Relaxed structures from a DFT study of a Ga vacancy near the interface of Al2O3 on Ga-terminated GaAs(001)

They can include metastable forms and reference structures, such as a clean host or a free molecule. Learned potentials proposed many of the starting structures, and made any amorphous part.

A periodic cell (Al112As96Ga111H4O190, net moment 1 μB), relaxed in HSE06:
513
Lattice="11.3358 11.3358 0 -11.3358 11.3358 0 -0.0466 0.1965 31.2178" pbc="T T T"
Ga 8.677 8.705 0.149
O 1.79 4.15 0.186
Ga -2.668 8.682 0.157
Ga -8.755 8.839 0.237
Ga 2.587 8.807 0.198
Ga 0.136 11.232 0.303
Ga -11.193 11.269 0.304
Ga -3.175 14.104 0.271
Ga 8.171 14.078 0.256
O 1.705 15.403 0.258
Ga 5.804 16.838 0.327
Ga -5.549 16.874 0.314
Ga -6.077 11.83 0.478
Ga 5.27 11.805 0.485
Ga 2.867 2.939 0.943
Ga 2.855 14.229 0.968
As -1.52 4.298 1.377
As -1.521 15.645 1.386
As 1.261 7.154 1.461
As -4.275 7.268 1.493
As 7.069 7.284 1.484
As 1.257 18.506 1.475
As -1.447 10.048 1.738
As 4.096 10.05 1.689
As -7.238 10.082 1.709
As 9.897 10.069 1.731
As 1.342 1.37 1.893
As 1.33 12.659 1.908
As -4.381 12.812 1.878
As 6.961 12.804 1.875
As 4.357 15.777 1.947
As 4.368 4.461 1.952
Ga -2.88 5.742 2.916
Ga -2.883 17.085 2.911
Ga -0.125 2.975 2.988
Ga 2.683 5.851 3.03
Ga -0.044 8.528 3.047
Ga -5.736 8.618 2.998
Ga 5.604 8.612 2.997
Ga -0.124 14.302 2.978
Ga 2.682 17.185 3.029
Ga -0.049 19.88 3.051
Ga -2.897 11.381 3.185
Ga 8.443 11.382 3.189
Ga 2.775 11.336 3.287
Ga -8.562 11.376 3.288
Ga -5.647 14.314 3.326
Ga 5.686 14.304 3.326
As 1.314 4.36 4.448
As -1.496 7.124 4.444
As 1.312 15.688 4.441
As -1.502 18.469 4.437
As -1.502 1.569 4.502
As -7.188 7.238 4.457
As 4.149 7.236 4.456
As -4.349 9.966 4.53
As 6.988 9.964 4.527
As -1.506 12.902 4.5
As -4.214 4.435 4.567
As 1.311 9.919 4.581
As 4.189 12.839 4.603
As -7.147 12.863 4.613
As -4.215 15.782 4.563
As 1.31 21.28 4.572
Ga 2.716 2.958 5.938
Ga -0.084 5.749 5.909
Ga -5.766 5.807 5.89
Ga 5.57 5.809 5.889
Ga -2.909 8.536 5.905
Ga 8.426 8.537 5.905
Ga -0.097 11.432 5.902
Ga 11.242 11.442 5.91
Ga 2.715 14.277 5.923
Ga -0.093 17.087 5.894
Ga -2.878 2.952 5.975
Ga 2.769 8.574 5.979
Ga -5.731 11.42 5.977
Ga 5.608 11.412 5.979
Ga -2.887 14.291 5.966
Ga 2.765 19.927 5.968
As 4.167 4.377 7.322
As -1.506 9.998 7.315
As 9.83 9.999 7.31
As 1.313 12.836 7.345
As 4.163 15.696 7.309
As 1.321 18.499 7.333
As 1.318 1.51 7.355
As -1.472 4.352 7.385
As -4.351 7.176 7.36
As 1.329 7.157 7.359
As 6.982 7.178 7.356
As -7.176 10.027 7.381
As 4.169 10.007 7.383
As -4.326 12.872 7.361
As 7.021 12.858 7.361
As -1.489 15.696 7.372
Ga -2.911 11.422 8.736
Ga 8.435 11.412 8.746
Ga 2.732 17.084 8.736
Ga -0.09 2.91 8.794
Ga -2.933 5.747 8.777
Ga 2.757 5.763 8.77
Ga -5.77 8.6 8.777
Ga -0.09 8.597 8.765
Ga 5.585 8.596 8.793
Ga -8.592 11.448 8.8
Ga 2.734 11.42 8.778
Ga -0.111 14.245 8.765
Ga -5.774 14.287 8.766
Ga 5.569 14.275 8.751
Ga -2.944 17.091 8.779
Ga -0.079 19.943 8.753
As -4.347 10.045 10.149
As 1.296 15.678 10.14
As 1.343 4.338 10.167
As -1.523 7.184 10.181
As 4.148 7.192 10.207
As 1.323 10 10.222
As 7.02 10.02 10.174
As -1.525 12.826 10.19
As 4.156 12.848 10.168
As 9.829 12.806 10.199
As -7.188 12.895 10.214
As -4.364 15.682 10.22
As 6.987 15.664 10.207
As -1.518 18.53 10.164
As 4.126 18.502 10.161
As 1.335 21.342 10.212
Ga 2.678 14.248 11.534
Ga -0.077 5.75 11.56
Ga 5.561 5.794 11.635
Ga -2.984 8.599 11.564
Ga 8.434 8.618 11.603
Ga -0.115 11.421 11.625
Ga 5.602 11.434 11.571
Ga 11.273 11.438 11.643
Ga -5.737 11.464 11.585
Ga -2.964 14.215 11.622
Ga 8.383 14.193 11.617
Ga -0.11 17.097 11.563
Ga 5.536 17.102 11.583
Ga 2.733 19.887 11.636
Ga 2.719 2.973 11.651
Ga 2.736 8.58 11.673
As -1.458 4.28 12.939
As 4.063 15.664 12.924
As -4.432 7.236 12.989
As 7.003 7.229 13.021
As -7.1 9.985 12.955
As -1.576 9.994 12.999
As 4.225 10.029 13.014
As 1.296 12.871 13.018
As -1.521 15.665 12.971
As 1.277 18.452 13.044
As 1.331 1.539 13.076
As 4.08 4.458 13.073
As 1.285 7.127 13.068
As 9.874 9.984 13.052
As 6.955 12.8 13.087
As -4.389 12.856 13.103
Ga -2.981 5.692 14.166
Ga -8.486 11.4 14.332
Ga -0.247 8.488 14.404
Ga 2.793 11.458 14.37
Ga 5.367 14.23 14.364
Ga -5.887 14.338 14.443
Ga -0.113 14.318 14.445
Ga 2.721 17.026 14.443
Ga -2.928 17.082 14.363
Ga -0.067 3.002 14.524
Ga 5.659 8.675 14.493
Ga -2.976 11.343 14.483
Ga 8.47 11.385 14.467
Ga -0.075 19.894 14.517
Ga 2.659 5.791 14.637
Ga -5.803 8.634 14.557
As 6.824 15.759 15.517
As 1.256 10.023 15.565
As -1.671 6.969 15.734
As -9.782 9.933 15.756
As -7.201 12.824 15.828
As -1.546 12.851 15.793
As -4.49 15.864 15.774
As 3.991 18.546 15.832
As 4.159 7.372 15.943
As 9.812 12.884 15.888
As -1.532 18.368 15.908
As 7.164 9.968 16.002
As 4.002 12.888 15.959
As 1.328 15.62 15.97
As 1.365 4.267 16.111
As -4.28 9.96 16.071
Ga -11.11 11.529 16.95
Ga 7.923 14.144 16.862
Ga -3.178 14.24 16.944
O 3.463 8.608 16.982
Ga 0.072 11.509 17.032
Ga -5.758 5.868 17.058
Ga 5.69 11.559 17.096
Ga -0.057 5.932 17.25
Ga 5.649 6.065 17.339
Ga -3.143 8.055 17.332
Ga -5.555 11.721 17.261
Ga 0.159 17.269 17.389
Ga -3.093 19.474 17.449
Ga -8.703 13.825 17.529
Ga 2.295 13.947 17.578
Ga 2.689 19.846 17.62
O -4.705 7.224 17.907
O 0.624 7.476 17.868
O 6.756 12.98 17.863
O -4.359 13.082 17.935
O 0.962 18.958 17.925
O -9.95 12.499 18.129
H 4.948 16.245 18.107
O 6.622 7.511 18.161
O 1.203 12.514 18.199
O -3.245 3.76 18.424
O -0.298 10.393 18.444
O -0.139 21.757 18.407
O 4.772 10.644 18.492
O -2.6 14.96 18.511
H 5.03 5.362 18.581
O -7.493 14.573 18.597
O -7.049 8.332 18.688
Al 3.537 9.202 18.652
O -6.579 11.159 18.712
O -1.972 8.075 18.826
Al -0.217 8.663 18.762
Al -0.095 20.067 18.817
O -0.544 4.957 18.86
O -1.796 19.46 18.869
O 2.812 14.984 19.022
O -0.037 16.336 18.979
O -9.071 9.897 19.211
O 2.125 9.919 19.302
Al -1.934 4.036 19.523
Al -5.454 7.693 19.54
Al -10.169 11.294 19.51
Al 7.243 13.65 19.507
Al 1.048 11.242 19.599
Al -3.742 13.693 19.551
O 4.194 7.877 19.707
Al -1.277 15.124 19.746
Al -7.417 9.645 19.839
Al 6.067 7.676 19.956
Al 5.219 11.379 20.005
Al 0.818 4.851 20.062
O 9.04 13.655 20.092
Al 4.247 14.795 20.138
Al -6.716 14.889 20.092
O 0.886 3.162 20.17
Al -6.074 11.906 20.173
O 6.878 11.916 20.241
O 6.095 14.983 20.192
O -4.853 15.061 20.181
Al 1.405 15.986 20.192
O 1.827 6.357 20.314
O -3.962 6.959 20.334
O -4.366 11.998 20.33
O -2.148 13.538 20.328
O 1.959 17.807 20.332
O 4.354 13.013 20.439
O 0.368 14.429 20.439
O 5.13 17.535 20.375
O -3.655 18.235 20.397
Al -2.452 7.723 20.548
O -5.261 9.305 20.486
O -0.092 8.481 20.577
Al -2.199 19.109 20.618
O 0.047 19.91 20.61
O 6.279 9.338 20.652
O 10.931 11.359 20.703
Al -4.526 5.316 20.781
Al 3.624 6.429 20.759
O -0.421 11.211 20.822
O -2.631 4.903 20.878
O -6.805 13.323 20.919
O -2.208 16.131 20.941
Al -4.035 16.568 20.912
O 3.498 4.582 21.038
O 5.46 6.251 21.015
O -9.415 12.11 21.009
Al 3.562 17.974 21.03
O -2.581 9.382 21.115
O 1.848 12.141 21.082
O -7.562 8.4 21.222
O 8.909 9.421 21.225
O -7.074 10.853 21.24
Al 9.782 12.584 21.214
Al -3.965 10.472 21.27
O 4.273 10.63 21.279
Al 7.519 10.551 21.298
O 3.208 15.782 21.266
Al 0.563 7.034 21.421
Al -1.558 12.399 21.421
O -0.023 5.312 21.541
Al 0.647 18.351 21.46
Al 1.061 2.221 21.557
Al -0.918 9.728 21.609
Al -0.754 21.222 21.602
Al 3.469 12.128 21.705
O 0.407 16.567 21.736
Al 0.948 13.481 21.774
Al -7.919 12.367 21.898
O -1.611 7.165 22.106
O -1.297 18.433 22.076
O 8.638 11.756 22.197
Al -6.327 9.255 22.262
Al 5.196 9.454 22.302
O -2.754 11.555 22.288
O -0.514 2.059 22.414
Al -1.619 5.313 22.38
Al -1.28 16.539 22.445
O -4.649 5.234 22.562
O 3.522 6.65 22.636
O 2.332 2.706 22.718
O -0.53 13.081 22.701
O -4.253 16.6 22.669
Al 3.164 4.41 22.812
O -4.855 10.3 22.886
O 6.582 10.485 22.905
O 2.09 14.133 22.93
O 3.533 17.794 22.899
Al 5.517 6.25 22.996
O 1.014 7.629 23.001
O 6.144 8.014 23
O -5.33 7.862 23.082
Al 2.976 15.773 23.057
O 1.099 19.013 23.054
O -2.395 3.863 23.296
O -0.581 9.655 23.344
O -4.572 13.435 23.31
O 6.653 13.444 23.266
O -0.439 21.143 23.314
Al -5.975 6.173 23.374
O 4.003 12.121 23.396
O -2.199 15.129 23.416
O -6.549 15.753 23.409
O 3.724 9.339 23.473
O -7.267 12.074 23.5
Al 7.154 15.135 23.506
Al -3.988 15.121 23.569
Al 2.662 7.848 23.694
O -7.611 9.353 23.661
O 4.623 15.674 23.664
Al -0.744 7.593 23.824
Al -3.634 11.679 23.815
Al 7.727 11.757 23.763
Al 2.703 19.183 23.79
Al -1.448 2.505 23.887
Al -0.615 18.921 23.858
O -0.776 5.803 23.986
Al -4.216 8.863 24.112
Al 7.256 8.896 24.114
Al -1.421 13.723 24.084
O -0.663 17.143 24.08
O -9.792 12.088 24.232
O 1.528 11.994 24.314
Al -5.945 12.937 24.265
Al 5.325 12.907 24.269
O 2.203 4.439 24.384
Al 3.092 10.848 24.42
Al 1.627 2.623 24.536
Al 0.402 10.645 24.475
Al -8.197 10.867 24.522
Al 0.447 22.08 24.516
O -3.085 10.169 24.609
O 8.354 10.238 24.555
O 2.053 15.8 24.626
O -2.566 7.797 24.719
Al 1.567 13.914 24.671
O -2.495 19.178 24.679
O -0.113 3.128 24.834
O 5.309 6.344 24.835
O 8.835 12.796 24.811
O -2.527 12.69 24.916
O 1.795 9.646 24.957
O -6.082 6.276 25.119
O -9.534 9.801 25.14
O -0.14 14.386 25.058
O 6.486 11.863 25.232
O -4.527 15.521 25.184
O 6.787 15.54 25.173
Al -6.312 15.862 25.199
O -4.883 11.843 25.253
Al -0.478 4.809 25.363
O 2.369 7.159 25.376
O -6.709 14.03 25.375
Al 4.977 15.761 25.437
Al -0.455 16.113 25.447
Al -1.833 9.363 25.518
O 4.654 13.942 25.507
O 2.352 18.541 25.493
Al -1.772 20.742 25.516
O -0.299 8.137 25.56
O 6.17 8.981 25.592
O -0.253 19.556 25.563
O -5.221 8.951 25.655
O -0.693 10.743 25.841
O -0.688 22.161 25.845
Al 2.312 5.431 25.884
O 4.041 11.357 25.876
O -7.303 11.425 25.985
Al 2.255 16.816 26.06
Al 5.831 7.316 26.182
Al 1.369 8.417 26.166
O 2.056 2.361 26.332
O -1.932 5.117 26.344
Al 1.386 19.839 26.253
Al -5.489 7.325 26.363
Al -5.662 10.526 26.399
Al 5.715 10.531 26.377
Al 7.846 12.507 26.406
O 2.051 13.6 26.415
O -1.943 16.459 26.367
O 3.853 4.908 26.524
Al -2.375 7.09 26.512
Al -3.518 12.489 26.467
Al -2.394 18.445 26.504
O 0.703 5.207 26.61
Al 3.714 13.002 26.597
Al -7.594 13.131 26.561
Al -3.741 4.564 26.706
Al -3.746 15.901 26.721
O 3.755 16.193 26.699
O -4.024 17.838 26.719
O -3.996 6.49 26.819
O 0.63 16.587 26.778
O 7.941 14.128 27.046
O -2.439 8.898 27.116
O -3.388 14.122 27.078
O -2.432 20.257 27.085
O 4.644 7.241 27.49
O -6.715 7.234 27.621
Al -0.79 11.062 27.569
Al 10.582 11.128 27.567
O -4.652 11.509 27.647
O 6.745 11.482 27.61
Al 0.897 2.336 27.732
O 2.103 8.998 27.694
O 4.853 9.838 27.827
O -2.252 11.996 27.832
O 9.122 12.061 27.801
Al 0.866 13.615 27.794
O -5.239 15.869 27.841
O 6.066 15.852 27.818
O 2.121 20.355 27.797
O -6.473 9.845 27.877
O -0.641 3.179 27.964
O -1.386 6.896 27.995
O -10.59 11.928 28.015
O 0.702 11.871 28.037
O -0.643 14.495 28.024
O -1.409 18.266 27.997
Al -0.963 5.151 28.102
Al -0.928 16.529 28.112
Al 4.564 5.548 28.184
O 4.366 12.965 28.208
O -6.958 13.066 28.184
Al 3.764 8.52 28.329
Al 4.526 16.87 28.293
Al -2.296 2.644 28.425
Al -7.556 8.553 28.43
O -0.31 9.675 28.522
Al -2.304 14.021 28.467
O -0.3 21.064 28.508
Al -6.46 11.361 28.743
O -2.681 4.5 28.777
Al -1.659 8.528 28.769
Al 4.828 11.279 28.789
O -2.676 15.867 28.803
Al -1.656 19.909 28.755
Al 1.437 10.319 28.901
Al -9.869 10.386 28.912
O 3.074 5.384 29.007
O 1.888 2.866 29.084
O 1.873 14.16 29.131
Al -3.618 11.463 29.24
Al 7.706 11.46 29.213
O 3.079 16.686 29.186
Al -4.362 4.855 29.297
O -8.27 11.326 29.27
O 3.028 11.269 29.286
Al -4.358 16.229 29.318
O 0.127 5.354 29.542
Al 3.146 13.035 29.521
Al -8.171 13.086 29.497
O 0.123 16.706 29.585
Al 1.758 4.61 29.725
O -5.613 6.042 29.738
O 5.708 6.08 29.724
O -2.904 9.84 29.729
O 8.445 9.853 29.705
Al 1.721 15.902 29.804
O -3.025 13.196 29.903
O 8.303 13.181 29.878
O 3.5 8.479 30.006
O -7.788 8.479 30.105
O 6.02 11.437 30.083
O -5.313 11.483 30.09
H -0.561 0.968 30.386
H -0.566 12.279 30.396
O -1.548 7.708 30.467
O -1.53 19.08 30.464
O 1.186 10.128 30.691
O 1.209 21.515 30.694
O -4.434 15.59 30.945
O 6.91 15.557 30.929
O -7.394 13.333 31.036
O 3.938 13.293 31.048
Ga -0.453 6.243 31.115
Ga -0.465 17.61 31.134
